When NiRh4Y (Cmmm, No. 65) is calculated with PBEsol (remark: doubtful: the cell and its end members may not have kept one structure), the energy of mixing from YNi5 and YRh5 in the P6/mmm structure is -6.625 meV/atom.